[PBEsol ΔSCF on r2SCAN+rVV10 geometries] clean (0001)-oriented α-Al2O3 surface, surface Al atom (bonded to 3 O, and to C of the adsorbate; 0.5 Å above the adsorbate-free surface's top heavy atom) beside reacted ZnEt2 (split into C2H5Zn (on O) and C2H5 (on Al)), coverage 0.73 per nm² (remark: its lab check passed, but had no case like this; other products may be lower): binding energy offset of the aluminum 2p3/2 photoemission peak from the substrate's own peak = -1.26 eV